Computed values

Within r2SCAN, Cs1 O5 Pu1 Sr2 [Immm] is found to have an effective electron mass in the c direction of 19 mₑ.
Cl9 K3 Mn2 Pb1 [P-3m1] was studied in r²SCAN+U+rVV10, where its effective mass of electrons in the (001) plane equals 1.7 mₑ and its effective electron mass in the c direction equals 1.4 mₑ.
Within r2SCAN, Li1 O8 Sb3 [P2_1/c] is found to have a conduction-band effective mass along the [10−1] axis of 0.32 mₑ, an electron effective mass m* along a direction tilted 29° from the reciprocal axis a* of 0.36 mₑ and an electron effective mass along b of 0.40 mₑ.
Within r2SCAN, Ba1 Be2 Cs2 F8 [R-3m] is found to have an effective mass of electrons in the (001) plane of 0.48 mₑ and an effective electron mass in the c direction of 0.61 mₑ.
Within r2SCAN, Ca1 Cd2 O3 [P-3m1] is found to have an effective mass of electrons in the (001) plane of 0.25 mₑ and an effective electron mass in the c direction of 0.28 mₑ.
B1 C1 Li1 [P6_3/mmc] was studied in r2SCAN, where its effective mass of electrons in the (001) plane equals 0.32 mₑ and its effective electron mass in the c direction equals 0.19 mₑ.
Within r²SCAN+rVV10, As2 Ga1 K2 [P2_1/c] is found to have an electron mass 19° off the c-axis of 0.76 mₑ, an electron effective mass along b of 0.84 mₑ and an electron effective mass m* along a direction tilted 19° from the reciprocal axis a* of 2.2 mₑ.
Within r²SCAN+rVV10, F2 Ge1 [Pnma] is found to have an electron effective mass along b of 0.73 mₑ, an effective electron mass in the c direction of 0.89 mₑ and a m_e* along a of 1.7 mₑ.
Within r²SCAN+U, B4 Mo3 O12 Pm1 [R32] is found to have an effective mass of electrons in the (001) plane of 13 mₑ and an effective electron mass in the c direction of 13 mₑ.
Within r2SCAN, NaTlPtO4 [Imma] is found to have an electron effective mass along b of 0.59 mₑ, an effective electron mass in the c direction of 0.65 mₑ and a m_e* along a of 0.70 mₑ.
K3 Lu1 O8 P2 [P2_1/m] was studied in r2SCAN, where its effective electron mass at 2° to the [101] direction equals 0.51 mₑ and its electron mass transverse to that direction equals 0.50 mₑ.
Within r²SCAN+rVV10, Cs2 Mg1 Po2 [Ibam] is found to have an effective electron mass in the c direction of 0.20 mₑ, a m_e* along a of 0.22 mₑ and an electron effective mass along b of 0.23 mₑ.
Within r²SCAN+rVV10, Cd1 Mg1 Te2 [Pmc2_1] is found to have a m_e* along a of 0.16 mₑ, an effective electron mass in the c direction of 0.16 mₑ and an electron effective mass along b of 0.19 mₑ.
Within r²SCAN+rVV10, Cl1 Lu1 Se1 [Pmmn] is found to have a m_e* along a of 0.84 mₑ, an electron effective mass along b of 1.0 mₑ and an effective electron mass in the c direction of 1.4 mₑ.
C11H18N4S3 [P21] was studied in r²SCAN+rVV10, where its electron effective mass along a direction 4° from [100] equals 1.8 mₑ, its electron effective mass along b equals 5.7 mₑ and its effective mass of electrons at an angle of 4° to the normal of the ab plane equals 7.0 mₑ.
Mg1 Mn1 O5 Si1 [P-1] was studied in r²SCAN+U, where its electron mass 16° off the c-axis equals 6.3 mₑ, its electron effective mass along a direction 7° from [100] equals 9.9 mₑ and its m_e* at 11° from the (010) plane normal equals 15 mₑ.
Mo1 O6 Sr4 [C2/c] was studied in r²SCAN+U, where its electron effective mass along b equals 9.9 mₑ, its effective electron mass at 18° to the [10−1] direction equals 27 mₑ and its conduction-band effective mass along the [101] axis equals 33 mₑ.
Ba1 Se2 Zn1 [P4_2/m] was studied in r²SCAN+rVV10, where its effective mass of electrons in the (001) plane equals 0.34 mₑ and its effective electron mass in the c direction equals 0.35 mₑ.
C15H14BrMnN2O3S [P-1] was studied in r²SCAN+rVV10, where its electron effective mass along a direction 18° from [100] equals 11 mₑ and its m_e* at 19° from the (010) plane normal equals 32 mₑ.
Within r²SCAN+U, Ca1 Mn3 O13 P3 [P2_1/m] is found to have an electron effective mass along b of 0.60 mₑ, an electron mass 19° off the c-axis of 32 mₑ and an electron effective mass m* along a direction tilted 19° from the reciprocal axis a* of 47 mₑ.
C15H15FN2OS [Cc] was studied in r²SCAN+rVV10, where its electron mass 7° off the c-axis equals 2.7 mₑ and its electron effective mass m* along a direction tilted 7° from the reciprocal axis a* equals 39 mₑ.
Ac1 O6 Ru1 Zr1 [P312] was studied in r2SCAN, where its effective mass of electrons in the (001) plane equals 5.8 mₑ.
Within r2SCAN, N6 Na3 Np1 Zr2 [C2/m] is found to have an electron mass 19° off the c-axis of 9.8 mₑ, an electron effective mass m* along a direction tilted 19° from the reciprocal axis a* of 19 mₑ and an electron effective mass along b of 21 mₑ.
Within r2SCAN, Cl18 H1 Li6 Zr6 [P1] is found to have an electron effective mass along a direction 6° from [100] of 17 mₑ and an electron mass 19° off the c-axis of 21 mₑ.
Within r²SCAN+rVV10, Gd1 Mn1 Rb1 S3 [Cmcm] is found to have an effective electron mass in the c direction of 1.8 mₑ, a m_e* along a of 2.5 mₑ and an electron effective mass along b of 20 mₑ.
AgTe2F11 [Ima2] was studied in r2SCAN, where its effective electron mass in the c direction equals 2.7 mₑ, its electron effective mass along b equals 8.6 mₑ and its m_e* along a equals 43 mₑ.
Within r²SCAN+rVV10, C17H15NO3 [P-1] is found to have an effective electron mass at 19° to the [110] direction of 2.9 mₑ and an electron effective mass along a direction 10° from [100] of 3.5 mₑ.
Pu2 Rb3 Sc1 Te6 [C2/m] was studied in r²SCAN+rVV10, where its m_e* along a equals 7.2 mₑ.
Within r²SCAN+U, Bi6 O16 P2 V1 [C2] is found to have an effective electron mass at 2° to the [10−1] direction of 34 mₑ.
La3 O8 Pu1 [Cmcm] was studied in r2SCAN, where its m_e* along a equals 13 mₑ and its effective electron mass in the c direction equals 23 mₑ.
Hg1 I4 K2 Pb1 [C2/m] was studied in r²SCAN+rVV10, where its electron effective mass along b equals 0.26 mₑ, its effective electron mass at 12° to the [10−1] direction equals 2.5 mₑ and its effective electron mass at 12° to the [101] direction equals 6.0 mₑ.
Within r2SCAN, K3TeF7 [Cm] is found to have an electron mass 6° off the c-axis of 1.2 mₑ, an electron effective mass along b of 3.4 mₑ and an electron effective mass m* along a direction tilted 6° from the reciprocal axis a* of 7.0 mₑ.